- InGa6AlN8 (Cm), +1.5% uniaxial strain along [100]: PBEsol computed smallest direct gap 1.387 eV
- Hf₂Si₃C₅ (No. 156), under biaxial strain of +1% in the (112̄0) plane: HSE06@PBE computed smallest direct gap 2.059 eV
- Y₂GaN₃ (No. 139): PBE computed smallest direct gap 0.788 eV
- Ta3NbO10 (Pm), +4.5% shear strain between [100] and [001]: PBE computed smallest direct gap 2.776 eV
- Ge₂SSe₃ (No. 5), under biaxial strain of -2.4% in the (001) plane: PBEsol computed smallest direct gap 1.592 eV
- Sc2YGaN4 (Pmmm): PBE0 computed smallest direct gap 2.353 eV
- HfZrTi₂O₈ (No. 12): GW (G0W0 from PBE) computed smallest direct gap 3.582 eV
- K2BaSi4 (Ima2): GLLB-SC computed smallest direct gap 2.462 eV